Calculations on Co2InAlO6 (No. 2) with r2SCAN+U yield a V/N of 11 Å3/atom. Calculations on InTa3N6 (No. 12) (no spin) with DFT-r2SCAN yield a formation energy per atom of -0.9 eV atom⁻¹. Calculations on Sn2Ge (No. 147) with DFT-r2SCAN yield a formation energy per atom of 0.0 eV atom⁻¹. Calculations on Hf7ZrC8 (Fm-3m) with DFT-r2SCAN yield a modulus of rigidity of 191 GPa and a Young's modulus of 455 GPa.